| Compound | Space group | Method | Remark | ω_max(Γ) [cm^-1] |
|---|---|---|---|---|
| NaMgAs | P4/nmm | DFT-PBE | without LO-TO splitting | 304 |